Simulation summary

(101) face of alpha-cristobalite (SiO2) bearing 4.9 OCH3 groups per square nanometer, Ga atom (in C2H6Ga; bonded to 2 C, and to O of the surface) of reacted GaMe3 (split into C2H6Ga (on O) and C2H6 (with CH3 from the slab, with no bond to the surface)), surface concentration Γ = 0.61 nm⁻² | r2SCAN on r2SCAN+rVV10 geometries (remark: other products may be lower) | Bader charge of Ga (ground state): 1.49 e | Bader charge of Ga (with the core hole, counting its charge): 1.81 e | adsorbate's gain of Bader electrons with the core hole (which overstates the charge transfer): 0.28